First-principles data

AuNCO [Cmcm]; PBEsol+D3(BJ); mean electron mass: 0.78 m_e